First-principles data

With PBEsol, we obtain for Ga2AsSb (space group P4/nmm) a lowest ω_opt(Γ) (< 0 if imaginary) of 39.92 cm-1.
With PBEsol, we obtain for cubic MgTiAuLi (space group #216) an electron effective mass of 0.97 m_e.
Calculations on rhombohedral MgCdO2 (space group #160) (+2.4% biaxial strain in the (0001) plane) with PBEsol (remark: doubtful: two programs disagree under PBEsol) yield a lattice thermal conductivity κL along c at 300 K of 13.71 W/mK.
With rVV10, we obtain for rhombohedral TiSnPtS6 (space group #146) (at 2 GPa) (remark: without LO-TO splitting) a highest Γ-point phonon frequency of 319 cm-1.